First-principles data

Compound	Symmetry	System	Functional	Remark	Result
gas-phase reaction ZrH4 + H2S → ZrH3(SH) + H2	-	-	CCSD(T)//PBE0-D3(BJ)	not checked against measurements; the reactants first form a complex; the barrier from the reactants' complex may be much higher	Δ‡H (one step, 298 K, from separated reactants) -26.1 kJ mol⁻¹
H interstitial in amorphous In-Ga-Zn-O (In:Ga:Zn = 1:3:2)	-	Ga–H–Zn bridge in charge state -1, Ga–H 1.56 Å, H–Zn 2.00 Å, min. H···O separation 2.44 Å	r2SCAN	a learned potential made the glass; this method's wavenumbers just missed their lab check	harmonic ν<sub>max</sub> of H 1916 cm^-1; Bader charge on H -0.42 e
GaP(110) surface without adsorbates	-	reaction Si (adatom) + Ga (top layer) → Si (top layer) + Ga (adatom) (an adatom's exchange into the top layer), 1.25 nm² supercell	transition-state theory on HSE06-D3(BJ)//r²SCAN+rVV10	not checked against measurements	log₁₀ of the first-order rate constant for barrier crossing at 400 °C, in s⁻¹ 6.6; log₁₀ of the first-order rate constant for barrier crossing at 550 °C, in s⁻¹ 7.8; log₁₀ of the first-order rate constant for barrier crossing at 700 °C, in s⁻¹ 8.6
amorphous In-Ga-Zn oxide (In:Ga:Zn = 1:1:4)	-	Zn atom (bonded to 5 O at 2.02 to 2.23 Å), defect-free, quenched sample 2	HSE06 on r²SCAN geometries	such values missed their lab check; a learned potential made the glass	C_Q (e²qQ/h) of ⁶⁷Zn 9.6 MHz
polar Pca2₁ phase of Hf<sub>0.5</sub>Zr<sub>0.5</sub>O<sub>2</sub> with 12.5 cat.% Ti	-	σ = 0, Hf<sub>14</sub>Zr<sub>14</sub>Ti<sub>4</sub>O<sub>64</sub> SQS (one configuration), homogeneous P reversal through P4_2/nmc	r2SCAN	not checked against measurements; the band's highest image may be no saddle; the tetragonal structure is distorted	transition-state energy for polarization switching, relative to the initial polar state 46.7 meV per formula unit
reaction Ru(tmm)(CO)3* + O* → Ru(CH2C(CH)CH2)(CO)3* + OH* on Ru(10-15)	-	tmm: trimethylenemethane	r²SCAN+rVV10//rev-vdW-DF2	the same calculation in rev-vdW-DF2 missed its lab check; a lower path, on which other bonds change too, may exist; only an estimate, as no saddle converged	activation energy E<sub>a</sub> (reference: reactants adsorbed separately) 1.68 eV
polar orthorhombic (Pca21) HfO2 with Al on 6.25% of the cation sites and compensating vacancies on 1.56% of the O sites, with the dopants filling adjacent cation planes in turn, normal to the polar phase's c axis	-	stress-free, Hf30Al2O63 cell, uniform polarization reversal with the polar and spacer layers swapping roles	LDA	not checked against measurements; another path to the same state is lower	transition-state energy for polarization switching, relative to the initial polar state 116.1 meV per formula unit
TaN	Fm-3m, No. 225	O randomly substituted for N, defect-to-lattice-site ratio 5.8:100, corresponding to 12% of the nitrogen positions	r²SCAN on PBEsol geometries	the perfect host distorts too; many defects may have changed form on relaxing; a cell changed shape, which a film might not allow; not fully relaxed	approximate Ta share of the projected DOS at the Fermi level 87 %; approximate N share of the projected DOS at the Fermi level 12 %; approximate O share of the projected DOS at the Fermi level 1 %
TaCl4	C2/m	-	rev-vdW-DF2	not checked against measurements	enthalpy of formation at 298 K from solid Ta and Cl<sub>2</sub> gas at 1 bar (harmonic approximation) -1.468 eV atom⁻¹
the gas-phase dissociative ionization e⁻ + Ru(allyl)Br → RuBr + allyl⁺ + 2 e⁻	-	-	B2GP-PLYP-D3(BJ)//ωB97X-D3(BJ)	not checked against measurements	0 K thermochemical limit for the reaction 11.20 eV
polar orthorhombic (Pca21) ZrO2	-	(001) film at 0% biaxial strain, lowest unconstrained path found for polarization reversal in 32 formula units	r2SCAN	not checked against measurements	transition-state energy for polarization switching, relative to the initial polar state 34.6 meV per formula unit
vacant O site near the boundary between non-crystalline HfO<sub>2</sub> and non-crystalline In<sub>3</sub>GaZn<sub>2</sub>O<sub>8</sub>	-	at a depth of 5.5 Å in amorphous In<sub>3</sub>GaZn<sub>2</sub>O<sub>8</sub> from interface 2, with 1 Ga, 1 In and 1 Zn nearest neighbors	HSE06	one site in one model; one charge is only metastable; the glass itself may hold the carrier; a nearby site is lower; a lower state of another sort isn't counted; not converged with the cell's size; a lower structure may be missing; this method missed its lab check	vertical transition level relative to the a-In<sub>3</sub>GaZn<sub>2</sub>O<sub>8</sub> valence band maximum, q = +1 → +2 1.49 eV; structural relaxation energy after vertical charging, q = +1 to q = +2 1.31 eV; configuration-coordinate difference ΔQ between the +2 and +1 charge states 8.5 amu^½ Å
hydroxylated α-cristobalite SiO<sub>2</sub>(101) (single silanols, 4.9 OH/nm²)	-	reaction O-TaCl4* + H → O-TaCl3* + HCl (ligand's removal by a hydrogen atom; following O-H* + TaCl5 → O-TaCl4* + HCl; the grafted Ta is bonded to one O and one OH of the surface), cell area 1.63 nm²	RPBE//r²SCAN+rVV10	not checked against measurements; no other adsorption site was searched	reactant adsorption energy (negative if bound) 0.04 eV
Rh_5 cluster on α-Al<sub>2</sub>O<sub>3</sub>(0001) hydroxylated with 15.3 bridging OH per nm²	-	lowest in energy among the heaped or upright isomers	r²SCAN+rVV10	-	shortest Rh-Rh distance in the cluster 2.35 angstrom; shortest bond length to surface O 2.19 angstrom; net Bader charge of the cluster -0.04 e; cluster-projected net spin moment, Hirshfeld scheme 5.0 μ_B; metal–support adhesion energy of the whole cluster, with the free cluster held in its adsorbed shape (positive if bound) 2.47 eV
amorphous Si<sub>3</sub>N<sub>4</sub> with surface densities of 4.3 NH<sub>2</sub> and 4.3 NH per nm²	-	reaction RuCpEt(CO)2 → Ru(C5H5)Et(CO)* + CO (RuCpEt(CO)2 = dicarbonyl(cyclopentadienyl)(ethyl)ruthenium) at a full inhibitor layer of acetic acid (bound by AcOH + NH2* → C2H3O2* + NH3; 4.3 per nm²), less one molecule per cell,, surface cell area 1.16 nm²	r²SCAN+rVV10	an unconfirmed saddle; one patch of a glass that a learned potential made; the slab has a lower form	QTAIM charge of the reacting N atom at the transition state -1.91 e; QTAIM charge of the reacting Ru atom at the transition state 0.81 e; QTAIM charge of the reacting C atom at the transition state 1.09 e
Si substituting for Sc at the Σ11 (113)[1-10] symmetric tilt grain boundary in L12 Al3Sc	-	number of solute atoms per unit GB area = 0.9 nm⁻²	RPBE	not checked against measurements	segregation energy relative to the equivalent site in bulk Al<sub>3</sub>Sc (negative if bound), most stable site -1.13 eV